Calculations on an adsorbed CHC layer on ZrAl3(110) (D0₂₃ structure, Al-terminated) (surface cell area 1.47 nm²) with rev-vdW-DF2 (remark: not checked against measurements; the surface itself rearranges; lies above a mixture of thinner and denser layers in rev-vdW-DF2) yield a mean formation energy per adsorbate (10.9 per nm², against CH4(g) and H2(g)) of 3.42 eV.
With r2SCAN ΔSCF, we obtain for an In atom (with a share of the trapped electrons; neighbours O at 2.15, 2.18, 2.20, 2.27 and 2.31 Å; nearest metal Zn at 2.62 Å; 2.53 Å from the defect) at interstitial H (charge -1; as a hydroxyl; nearest metals Ga at 2.4 Å, In at 2.5 Å, Ga at 2.5 Å, Zn at 2.6 Å and Zn at 2.6 Å) in amorphous In-Ga-Zn oxide (In:Ga:Zn = 5:1:6) (remark: not checked against measurements; a learned potential made the glass; it may ionize in a larger cell; metals trap two of the electrons, and in HSE06 such forms are almost never as stable as charge +1; includes a lasting rearrangement of the glass; without the cell's charged background, about 0.2 eV higher per unit of positive charge) a core-level In 3d binding-energy shift (relative to its element's mean in the defect-free film) of -0.60 eV.